{"formula": "SiO2 (amorphous, 4.1 surface F per nm²)", "case": "reaction F* + RuO4 → RuO4F* (bound by one of its O in the place of that F), 1.45 nm² supercell, gas pressure 10 Pa", "xc": "transition-state theory on optB88-vdW//r²SCAN+rVV10", "remark": "r2SCAN+rVV10 missed its lab check on sticking probabilities; one patch of a glass that a learned potential made; the product can fall back, so it assumes a further step that takes 1 s; the product is barely a minimum; the saddle may be that of another motion; the slab has a lower form; with estimated vibrations", "log10 of the net rate per site in s⁻¹, ignoring competing reactions (150 °C)": -24.5, "log10 of the net rate per site in s⁻¹, ignoring competing reactions (250 °C)": -22.2, "log10 of the net rate per site in s⁻¹, ignoring competing reactions (350 °C)": -20.6, "log10 of the net rate per site in s⁻¹, ignoring competing reactions (450 °C)": -19.5}